compound, space group, system, method, result
CsScCl3, P63/mmc, "(21-30) surface, ending in half a plane of Cl over Cl (out of CsCl), Cs (out of CsCl), half a plane of Cl and 2 Sc", r2SCAN+rVV10, tensile surface stress averaged over directions -0.1 N/m
Sr2Fe3O3Se2, #55, "neutral missing O atom, 4g (0.23, 0.08, 0), oxygen-rich growth", r2SCAN, unrelaxed formation energy 5.40 eV; change of net moment 0.0 μB